* ZnRh2NiSc4 (R-3m): r2SCAN perceptual lightness L* 67, CIELAB a* 8, b* (CIELAB color) 6, chroma C* 10